DFT results

Crystal & Space group & Theory & Result \\
\hline
Cs3ScO3 & P2_1/c & r2SCAN+rVV10 & field gradient Vzz (Sc) 6.32 ×10²¹ V/m²; field gradient's asymmetry (Sc) 0.21; quadrupole coupling size (Sc) 33.6 MHz; highest NQR line (Sc) 7.17 MHz \\
Mo2Ir2PtB5 & Imm2 & r²SCAN & field gradient Vzz (Mo) 3.74 ×10²¹ V/m²; field gradient's asymmetry (Mo) 0.51; quadrupole coupling size (Mo) 1.99 MHz; highest NQR line (Mo) 0.569 MHz \\
LaZn & Pnma & r²SCAN & field gradient Vzz (La) 14.9 ×10²¹ V/m²; field gradient's asymmetry (La) 0.54; quadrupole coupling size (La) 74.1 MHz; highest NQR line (La) 15.4 MHz; field gradient Vzz (Zn) 4.28 ×10²¹ V/m²; field gradient's asymmetry (Zn) 0.13 \\
Cs2Bi2Ga2O7 & P-3m1 & r²SCAN & field gradient Vzz (Cs) 4.46 ×10²¹ V/m²; field gradient's asymmetry (Cs) 0.00; quadrupole coupling size (Cs) 0.370 MHz; highest NQR line (Cs) 0.079 MHz; field gradient Vzz (Bi) -50.5 ×10²¹ V/m²; field gradient's asymmetry (Bi) 0.00 \\
SrAu2GaGe & P4/nmm & r²SCAN & field gradient Vzz (Sr) 1.42 ×10²¹ V/m²; field gradient's asymmetry (Sr) 0.00; quadrupole coupling size (Sr) 10.5 MHz; highest NQR line (Sr) 1.75 MHz; field gradient Vzz (Ga) -2.11 ×10²¹ V/m²; field gradient's asymmetry (Ga) 0.00 \\
W2Mn2Fe2GaAl & P-4m2 & r²SCAN & field gradient Vzz (Ga) 0.89 ×10²¹ V/m²; field gradient's asymmetry (Ga) 0.00; quadrupole coupling size (Ga) 3.66 MHz; highest NQR line (Ga) 1.83 MHz; field gradient Vzz (Al) 0.24 ×10²¹ V/m²; field gradient's asymmetry (Al) 0.00 \\
La2AgGeSe5 & Cmc2_1 & r2SCAN+rVV10 & field gradient Vzz (Ag) 4.31 ×10²¹ V/m²; field gradient's asymmetry (Ag) 0.74; field gradient Vzz (Ge) -4.25 ×10²¹ V/m²; field gradient's asymmetry (Ge) 0.88; quadrupole coupling size (Ge) 20.2 MHz; highest NQR line (Ge) 3.14 MHz \\
CsFeScTe3 & P2_1/m & r2SCAN+rVV10 & field gradient Vzz (Sc) 0.68 ×10²¹ V/m²; field gradient's asymmetry (Sc) 0.85; quadrupole coupling size (Sc) 3.64 MHz; highest NQR line (Sc) 0.719 MHz \\
beta-AuSe & - & r²SCAN & field gradient Vzz (Se) 37.7 ×10²¹ V/m²; field gradient's asymmetry (Se) 0.25 \\
Ca2MgAl & P4/mmm & r²SCAN & field gradient Vzz (Ca) 0.01 ×10²¹ V/m²; field gradient Vzz (Mg) 0.32 ×10²¹ V/m²; field gradient's asymmetry (Mg) 0.00; quadrupole coupling size (Mg) 1.52 MHz; highest NQR line (Mg) 0.457 MHz; field gradient Vzz (Al) -0.79 ×10²¹ V/m² \\
LiAgV2O4F4 & P2/c & r²SCAN & field gradient Vzz (V) -2.40 ×10²¹ V/m²; field gradient's asymmetry (V) 0.71; quadrupole coupling size (V) 3.02 MHz; highest NQR line (V) 0.612 MHz \\
Zr5Ru4Al & P4/mmm & r²SCAN & field gradient Vzz (Al) -0.60 ×10²¹ V/m²; field gradient's asymmetry (Al) 0.00; quadrupole coupling size (Al) 2.14 MHz; highest NQR line (Al) 0.641 MHz \\
SrCuGa & P-62m & r²SCAN & field gradient Vzz (Sr) 4.37 ×10²¹ V/m²; field gradient's asymmetry (Sr) 0.15; quadrupole coupling size (Sr) 32.2 MHz; highest NQR line (Sr) 5.36 MHz; field gradient Vzz (Ga) -2.48 ×10²¹ V/m²; field gradient's asymmetry (Ga) 0.24 \\
RbIO2F2 & Pca2_1 & r²SCAN & field gradient Vzz (Rb) -2.05 ×10²¹ V/m²; field gradient's asymmetry (Rb) 0.87; quadrupole coupling size (Rb) 6.63 MHz; highest NQR line (Rb) 3.71 MHz; field gradient Vzz (I) -68.0 ×10²¹ V/m²; field gradient's asymmetry (I) 0.89 \\
BaY2Zn6 & P6/mmm & r²SCAN & field gradient Vzz (Ba) 12.8 ×10²¹ V/m²; field gradient's asymmetry (Ba) 0.00; quadrupole coupling size (Ba) 73.0 MHz; highest NQR line (Ba) 36.5 MHz; field gradient Vzz (Y) -2.53 ×10²¹ V/m²; field gradient's asymmetry (Y) 0.00 \\
alpha-TeO2 & P41212 & r²SCAN & field gradient Vzz (Te) -49.6 ×10²¹ V/m²; field gradient's asymmetry (Te) 0.42; field gradient Vzz (O) 12.9 ×10²¹ V/m²; field gradient's asymmetry (O) 0.44; quadrupole coupling size (O) 7.96 MHz; highest NQR line (O) 2.31 MHz \\
V5Ru2Ir & I4/mmm & r²SCAN & field gradient Vzz (Ru) -0.48 ×10²¹ V/m²; field gradient's asymmetry (Ru) 0.00; quadrupole coupling size (Ru) 5.33 MHz; highest NQR line (Ru) 1.60 MHz \\
C6H12N4OS & P-1 & r2SCAN+rVV10 & field gradient Vzz (O) 18.8 ×10²¹ V/m²; field gradient's asymmetry (O) 0.66; quadrupole coupling size (O) 11.7 MHz; highest NQR line (O) 3.27 MHz; field gradient Vzz (S) 20.9 ×10²¹ V/m²; field gradient's asymmetry (S) 0.48 \\
LaNi6As4 & P-6m2 & r²SCAN & field gradient Vzz (La) -6.64 ×10²¹ V/m²; field gradient's asymmetry (La) 0.00; quadrupole coupling size (La) 33.1 MHz; highest NQR line (La) 7.09 MHz \\
LaPt2Au4 & I4/mmm & r²SCAN & field gradient Vzz (La) 2.10 ×10²¹ V/m²; field gradient's asymmetry (La) 0.00; quadrupole coupling size (La) 10.5 MHz; highest NQR line (La) 2.25 MHz \\
La2Rh4CuSb3 & P-4m2 & r²SCAN & field gradient Vzz (La) 2.48 ×10²¹ V/m²; field gradient's asymmetry (La) 0.85; quadrupole coupling size (La) 12.4 MHz; highest NQR line (La) 2.44 MHz; field gradient Vzz (Cu) 1.19 ×10²¹ V/m²; field gradient's asymmetry (Cu) 0.00 \\
Mn13Al4Sb2Si2O28 & C2/m & r2SCAN+U & field gradient Vzz (Al) 1.67 ×10²¹ V/m²; field gradient's asymmetry (Al) 0.34; quadrupole coupling size (Al) 5.92 MHz; highest NQR line (Al) 1.74 MHz; field gradient Vzz (Sb) -5.95 ×10²¹ V/m²; field gradient's asymmetry (Sb) 0.55 \\
LaC2 & C2/c & r²SCAN & field gradient Vzz (La) 6.09 ×10²¹ V/m²; field gradient's asymmetry (La) 0.45; quadrupole coupling size (La) 30.3 MHz; highest NQR line (La) 6.36 MHz; field gradient Vzz (C) -5.97 ×10²¹ V/m²; field gradient's asymmetry (C) 0.06 \\
Mg2CuZn3 & P6_3/mmc & r²SCAN & field gradient Vzz (Mg) 0.34 ×10²¹ V/m²; field gradient's asymmetry (Mg) 0.00; quadrupole coupling size (Mg) 1.65 MHz; highest NQR line (Mg) 0.495 MHz; field gradient Vzz (Cu) -2.17 ×10²¹ V/m²; field gradient's asymmetry (Cu) 0.00 \\
Zr2CoZn & Amm2 & r²SCAN & field gradient Vzz (Co) 3.86 ×10²¹ V/m²; field gradient's asymmetry (Co) 0.51; quadrupole coupling size (Co) 39.2 MHz; highest NQR line (Co) 8.18 MHz; field gradient Vzz (Zn) 5.16 ×10²¹ V/m²; field gradient's asymmetry (Zn) 0.23 \\
KAgTiBr6 & P-31c & r2SCAN+rVV10 & field gradient Vzz (Ti) -0.29 ×10²¹ V/m²; field gradient's asymmetry (Ti) 0.00; quadrupole coupling size (Ti) 1.76 MHz; highest NQR line (Ti) 0.377 MHz; field gradient Vzz (Br) 18.2 ×10²¹ V/m²; field gradient's asymmetry (Br) 0.37 \\
C12H10Br2FeN2O6 & P2_1/c & r2SCAN+rVV10 & field gradient Vzz (N) -7.29 ×10²¹ V/m²; field gradient's asymmetry (N) 0.15; quadrupole coupling size (N) 3.60 MHz; highest NQR line (N) 2.84 MHz; field gradient Vzz (Fe) 17.4 ×10²¹ V/m²; field gradient's asymmetry (Fe) 0.58 \\
LiZnRhF6 & P42nm & r²SCAN & field gradient Vzz (Li) -0.028 ×10²¹ V/m²; field gradient's asymmetry (Li) 0.76; quadrupole coupling size (Li) 0.027 MHz; highest NQR line (Li) 0.015 MHz; field gradient Vzz (Zn) 1.80 ×10²¹ V/m²; field gradient's asymmetry (Zn) 0.22 \\
YZrFe4Si4 & P4/mmm & r²SCAN & field gradient Vzz (Fe) -0.16 ×10²¹ V/m²; field gradient's asymmetry (Fe) 0.35 \\
RbNa2InBr4 & P2/m & r2SCAN+rVV10 & field gradient Vzz (Rb) -3.16 ×10²¹ V/m²; field gradient's asymmetry (Rb) 0.23; quadrupole coupling size (Rb) 10.2 MHz; highest NQR line (Rb) 5.14 MHz; field gradient Vzz (In) -1.78 ×10²¹ V/m²; field gradient's asymmetry (In) 0.10 \\
Hf3NiCu2Zn3 & P-62m & r²SCAN & field gradient Vzz (Hf) 8.82 ×10²¹ V/m²; field gradient's asymmetry (Hf) 0.79; quadrupole coupling size (Hf) 719 MHz; highest NQR line (Hf) 144 MHz; field gradient Vzz (Ni) -0.28 ×10²¹ V/m²; field gradient's asymmetry (Ni) 0.00 \\
YAuAl2 & Cmcm & r²SCAN & field gradient Vzz (Y) 4.25 ×10²¹ V/m²; field gradient's asymmetry (Y) 0.87; field gradient Vzz (Al) 0.94 ×10²¹ V/m²; field gradient's asymmetry (Al) 0.25; quadrupole coupling size (Al) 3.34 MHz; highest NQR line (Al) 0.989 MHz \\